Computed values

Formula, System, Functional, Remark, Result
β-Si3N4(0001) with 6.0 NH2 and 6.0 NH per nm², "surface N atom (bonded to H and Si, and to Ti of the adsorbate; donating an H bond to N; 0.1 Å above the adsorbate-free surface's top heavy atom) beside the adsorbed product of the step N-H* + Ti(OiPr)4 → N-Ti(OiPr)3* + iPrOH, coverage 0.67 per nm²", r2SCAN ΔSCF on r2SCAN+rVV10 geometries, "its lab check passed, but had no case like this; the product may have lower forms", binding energy E_b of the nitrogen 1s level with respect to the vacuum level of the surface without adsorbates (calibrated to one measured line) 400.79 eV; N 1s CLS relative to the substrate component 0.37 eV; initial-state term of ΔE_B(N 1s) relative to the substrate line 0.46 eV; core-hole screening contribution to the N 1s BE shift relative to the substrate signal -0.09 eV
(101)-oriented α-cristobalite SiO2 with 4.9 × 10¹⁴ surface NH2 groups/cm², "surface N atom (bonded to 2 H and Si, and to Hf of the adsorbate; donating an H bond to N; 0.4 Å below the adsorbate-free surface's top heavy atom) beside the adsorbed product of the step N-H* + Hf(NEtMe)4 → N-Hf(NEtMe)3* + HNEtMe, surface concentration Γ = 0.61 nm⁻²", PBEsol ΔSCF on r2SCAN+rVV10 geometries, "its lab check passed, but had no case like this; one of several forms of this termination; the surface is metastable, as it has a lower form; the product may have lower forms", binding energy E_b of the nitrogen 1s level with respect to the vacuum level of the surface without adsorbates (calibrated to one measured line) 403.21 eV